Computed values

crystal; symmetry; functional; result
BaCu(SeO3)2; P21/c; r2SCAN; "Pugh ratio (K/G) 1.85; longitudinal elastic wave velocity (v_l) 3.73 km s⁻¹; transverse speed of sound 2.09 km s⁻¹; average acoustic velocity 2.33 km s⁻¹; characteristic Debye temperature Θ 277 K; minimum lattice thermal conductivity 0.70 W/(m K)"
KDyMgBr6; P-31c; r2SCAN+rVV10; enthalpy of formation -1.96 eV/atom